bare α-Al₂O₃ (0001) substrate, C atom (bonded to H and 2 C; one of 5 alike) of intact adsorbed benzene, at a coverage of 0.73/nm² by r2SCAN ΔSCF on r2SCAN+rVV10 geometries → C 1s core-level binding energy (CLBE, from the surface's pre-adsorption vacuum level, aligned to one measured peak) 290.40 eV
gaseous [Cu(NEtMe)]2 by PBE0-D3(BJ) → permanent electric dipole moment 0.00 D, orbital energy of the HOMO -5.05 eV, theoretical ε_LUMO − ε_HOMO 3.80 eV, E_ZPVE 579.1 kJ/mol, molar entropy under standard conditions of pressure, 298 K 490 J/(mol K), harmonic vibrational frequency of the most intense IR band 2965 cm⁻¹
amorphous SiO₂ with 4.1×10¹⁴ OH/cm², reaction O-H* + MoOF4 → O-MoOF3* + HF at a full inhibitor layer of acetic acid (bound by AcOH + OH* → C2H3O2* + H2O; 3.4 per nm²), A = 1.45 nm² per cell by r2SCAN+rVV10 (remark: one patch of a glass that a learned potential made; the slab has a lower form) → q_B(reacting O, TS) from Bader charge analysis -1.47 e, q_B(reacting H, TS) from Bader charge analysis 0.71 e, q_B(reacting Mo, TS) from Bader charge analysis 2.98 e, q_B(reacting F, TS) from Bader charge analysis -0.74 e
amorphous InGaZnO4 of low density (5.53 g/cm³), O atom (neighbours Ga at 1.77 Å (which has 3 O), In at 2.18 Å (5 O), In at 2.21 Å (5 O); 2.66 Å from the defect) at an O vacancy (charge +2; the missing O was bonded to 1 In, 1 Ga and 2 Zn; nearest metals Ga at 2.4 Å, In at 2.5 Å, Zn at 2.5 Å, Zn at 2.8 Å and Ga at 3.2 Å) by r2SCAN (remark: not checked against measurements; a learned potential made the glass; without the cell's charged background, about 0.2 eV higher per unit of positive charge; with the core hole its sign may differ) → initial-state O 1s binding energy relative to the average for oxygen in the defect-free film 0.50 eV, initial-state ΔBE(O 1s) vs. the same atom without the defect 1.01 eV
cubic molybdenum (Mo) (Im3̄m, #229), (310) facet, miscut from (110), without reconstruction by PBEsol (remark: not checked against measurements) → vacuum work function 3.95 eV [measured: work function 4.13 eV ((310) face, relative to emitter average, field emission)]
a free-standing (011) film of 8 cation layers cut from polar orthorhombic (Pca21) Hf0.5Zr0.5O2, polar axis c, Hf and Zr in alternate planes, at +3% biaxial strain, with 1 × (OH⁻ added on the positive face and H⁺ added on the negative face) per 40 Å² cell by r2SCAN+rVV10 (remark: not checked against measurements) → interlayer spacing between cation layers 1 and 2 (numbered from the positively polarized surface) 1.320 Å, interlayer spacing between cation layers 2 and 3 (numbered from the positively polarized surface) 1.965 Å, interlayer spacing between cation layers 3 and 4 (numbered from the positively polarized surface) 1.660 Å, interlayer spacing between cation layers 4 and 5 (numbered from the positively polarized surface) 1.833 Å, interlayer spacing between cation layers 5 and 6 (numbered from the positively polarized surface) 1.659 Å, interlayer spacing between cation layers 6 and 7 (numbered from the positively polarized surface) 1.882 Å
gas-phase dissociative ionization e⁻ + BBr3(SMe2) → BBr3⁺ + Me2S + 2 e⁻ by PBE0-D3(BJ)//ωB97X-D3(BJ) (remark: not checked against measurements) → thermodynamic threshold energy at 0 K 11.12 eV
amorphous Ga2O3, Ga atom (neighbours O at 1.85, 1.85, 1.88 and 1.89 Å; nearest metal Ga at 2.97 Å; 5.01 Å from the defect) at an O vacancy holding one H (charge 0; as H on metal; the missing O was bonded to 3 Ga; nearest metals Ga at 1.7 Å, Ga at 1.9 Å, Ga at 2.5 Å, Ga at 3.3 Å and Ga at 3.3 Å) by LAK on r2SCAN geometries (remark: a learned potential made the glass; this form is never the stable one in HSE06) → s-projected atomic spin population (PAW sphere) 0.006 electrons, p-projected spin density integrated over the atomic PAW sphere 0.004 electrons, d-orbital spin population in the atom's PAW sphere 0.002 electrons
SiI₂OH adsorbed on the Si-terminated (112) surface of tetragonal MoSi₂ by optB88-vdW//rev-vdW-DF2 (remark: the same calculation in rev-vdW-DF2 missed its lab check; some starts fell apart, so it may be short-lived) → formation energy with H₂O(g), SiH₄(g), HI(g) and H₂(g) as reference species -3.65 eV
gaseous Mo(CF3)F5 by PBE0-D3(BJ) → Mo-C bond distance, center to ligand 2.222 Å, shortest Mo-F distance, centre to ligand 1.812 Å, longest Mo-F bond length, centre to ligand 1.828 Å, IAO atomic charge at the Mo centre 2.13 e, QTAIM atomic charge q(Mo) at the central atom 2.96 e
TiN(111) with a full monolayer of O at the next-layer N lattice sites and 1/3 ML H bonded to O, reaction [C5H13O2Si]* + Ru(tmm)(CO)3 → [C5H13O2Si]Ru(tmm)(CO)2* + CO (Ru(tmm)(CO)3 = tricarbonyl(trimethylenemethane)ruthenium) at a full inhibitor layer of trimethoxy(propyl)silane (bound by Si(nPr)(OMe)3 + H* → SiC5H13O2* + CH4O; 1.8 per nm²), less one molecule per cell,, surface cell area 1.62 nm², p = 10 Pa by transition-state theory on rev-vdW-DF2//r2SCAN+rVV10 (remark: not checked against measurements; with estimated vibrations) → log₁₀ of the net reaction rate per surface site (s⁻¹) at 150 °C, side reactions ignored -15.3, log₁₀ of the net reaction rate per surface site (s⁻¹) at 250 °C, side reactions ignored -12.4, log₁₀ of the net reaction rate per surface site (s⁻¹) at 350 °C, side reactions ignored -10.5
w-aluminum nitride, interstitial N, charge +1, spin 1, about Cs symmetry, nucleus: Al with 4 N at 1.85 to 1.92 Å, 1.92 Å from the atom with the most spin by r2SCAN on HSE06 geometries → ²⁷Al quadrupolar coupling constant 14.2 MHz, spin density integrated over the atom's Voronoi cell 0.034 electrons